U2O2Te (I4/mmm): theory against experiment

### Lattice constant c
| source | value | notes |
|---|---|---|
| DFT-PBEsol | 12.15 Å | calculated |
| experiment | 12.564 Å | tetragonal |
| experiment | 12.5 Å | tetragonal |

### Lattice constant a
| source | value | notes |
|---|---|---|
| DFT-PBEsol | 3.878 Å | calculated |
| experiment | 3.964 Å | tetragonal |
| experiment | 3.96 Å | tetragonal |